DFT results

B<sub>2</sub>Se<sub>3</sub> in P3<sub>1</sub>21 by r2SCAN → density 3.894 g cm⁻³, avg. NN distance r<sub>NN</sub> 1.942 angstrom, unit-cell parameter a 5.826 angstrom, unit-cell parameter c 11.25 angstrom, ⟨d<sub>NN</sub>⟩ (Se site, 2-fold coordination) 1.962 angstrom